[HSE06 at r2SCAN's lattice] m-HfO₂, C–La defect pair (C_O–La_Hf), charge -1, at a 4-fold site of O, C1 symmetry, local vibrational mode: the only one, an asymmetric Hf-C-Hf stretch (remark: its lab check passed, but had no case like this): ν_harm = 887 1/cm